DFT results

orthorhombic lithium cobalt phosphide LiCoP in Pnma was studied in r2SCAN, where its magnetic moment equals 0.00 Bohr magnetons per atom.

Within r2SCAN, CaSc22TcSe24S24 in P1 (remark: the magnetic order is undecided) is found to have a maximum local magnetic moment of 1.96 Bohr magnetons, a saturation magnetic polarisation Js of 0.02 T and an energy advantage of parallel spin alignment over the best alternative arrangement of -0.8 meV per magnetic atom.

K2SiTeO6 in R3 was studied in r2SCAN+rVV10, where its computed bandgap equals 3.99 eV.

trigonal AlGeTe in P3m1 was studied in HSE06, where its computed bandgap equals 1.25 eV.

In the lab, GaAsO4 (hexagonal, P3121) shows a density of 4.2 g/cm³ (calculated from X-ray cell). GaAsO4 in P-421m was studied in r2SCAN+rVV10, where its density equals 6.14 g/cm³ and its cohesion energy equals 4.60 eV/atom.

The (001) surface of Ru4Ta3O14 in P42/mnm was studied in r2SCAN, where its surface energy γ equals 1.77 J/m2.

Within G0W0 with spin-orbit coupling, orthorhombic lanthanum indium oxide is found to have a computed bandgap of 4.69 eV.

Li on Zn's site in Zn3Se2S in Cc was studied in the study of a defect (r2SCAN+rVV10, against HSE06's band edges), where its E_form (mid-gap Fermi level, growth conditions favoring the defect) equals -0.12 eV.

A (110)-oriented surface of orthorhombic magnesium tin oxide MgSn₂O₅ in Cmcm was studied in r2SCAN, where its VBM depth below vacuum equals 7.03 eV.

triclinic sodium molybdenum oxide NaMo₂O₅ in P1̄ was studied in r2SCAN, where its magnetic moment equals 0.00 Bohr magnetons per atom.

The (001) surface of HfOs2Al2 in I4/mmm (slab: large) was studied in the study of adsorption in BEEF-vdW (on RPBE's structures), where its BEEF-vdW ensemble uncertainty in the H adsorption energy equals 0.14 eV.

Within G0W0 from r2SCAN, orthorhombic InClF₂ in C222₁ is found to have a one-shot GW band gap of 5.72 eV.

monoclinic strontium iridium beryllium boride SrIr₂BeB in C2/c was studied in r2SCAN, where its magnetic moment equals 0.00 Bohr magnetons per atom.

Ni on Cu's site in CuMgBeAlS4 in I-4 was studied in the study of a defect (r2SCAN, against HSE06's band edges), where its E_form (mid-gap Fermi level, growth conditions favoring the defect) equals 0.45 eV.

Within HSEsol, orthorhombic Cu₃PSe₃S in Pmn2₁ is found to have a computed lowest direct bandgap of 1.63 eV, a computed fundamental gap including spin–orbit effects of 1.55 eV, a density of 5.31 g/cm³ and an energy relative to the most stable decomposition products of -2 meV per atom.

Within r2SCAN+rVV10, against HSE06's band edges, a H interstitial in tetragonal copper cadmium aluminum telluride CuCd₂AlTe₄ in I4̄ is found to have a donor CTL below the CB minimum of 0.97 eV, an EA − EV of 0.81 eV, an energy separation between the deepest defect level and the nearest band edge of 0.81 eV and an E_f(H_i⁺, EF = E_VBM) of 1.12 eV.